Computed values

interstitial H in a stack of amorphous HfO2 between TiN(001) electrodes with 5.2 more O per nm², 2.4 Å from the electrode's outer plane at interface 1, 8.6×10¹³ per cm²; DFT (PBEsol) (remark: one site in one model); number of electrons donated to the metal gate by the defect, Bader partitioning 0.28; atoms-in-molecules (AIM) net charge on the hydrogen atom 0.59 e